Computed values

Zn2HgCd2Te5 in R3m, #160, R3m ordered phase, 30% dissimilar pairs by PET-OMat-S (machine-learned potential) => average volume per atom 33.7 Å^3/atom
Ca4P2BrCl in I-4, #82 by DFT-PBEsol => average volume per atom 33.2 Å^3/atom
C12H12N2Te2 in P-1, #2, at 3 gigapascals by r2SCAN+rVV10 => average volume per atom 9.6 Å^3/atom
Cu5Co9 in Amm2, #38, (001) in-plane biaxial strain of +3.6% by MEAM (force field) => average volume per atom 11.9 Å^3/atom
HfCl2 in Fmm2 by r2SCAN+rVV10 => average volume per atom 20.8 Å^3/atom
Mg3ZnV2O8 in R-3m, +1.2% uniaxial strain along [0001] by MACE-MPA-0 (machine-learned potential) => average volume per atom 11.0 Å^3/atom
Al4NiRu3 in Cmmm, #65, [001] axis strained uniaxially by +0.8% by DFT-PBEsol => average volume per atom 12.9 Å^3/atom
FeLuNSe in P4/mmm, #123 by DFT-PBEsol (remark: not the ground state) => average volume per atom 15.3 Å^3/atom
AlPt8 in I4/mmm, #139 by OFR2 => average volume per atom 14.9 Å^3/atom
ordered Ta0.5Nb0.5Sn2 in I422, #97, (110) in-plane biaxial strain of +3% by DFT-r2SCAN => average volume per atom 23.3 Å^3/atom
Zn2HgSnS4 in I-42m, #121 by DFT-HSE06 => average volume per atom 24.4 Å^3/atom
GaIn2As3 in C2/m, #12, (001) in-plane biaxial strain of +1% by DFT-r2SCAN => average volume per atom 23.1 Å^3/atom
InLi2Pr in Fm-3m, #225 by DFT-r2SCAN => average volume per atom 22.3 Å^3/atom
Mo7Cu in P4/mmm, #123 by PET-MAD-S 1.6 (machine-learned potential) => average volume per atom 15.2 Å^3/atom
Cd4SnSiO8 in P2/m, at 6 GPa by LAK => average volume per atom 11.8 Å^3/atom
GaRuU in P-62m, #189 by PET-OMat-S (machine-learned potential) => average volume per atom 18.2 Å^3/atom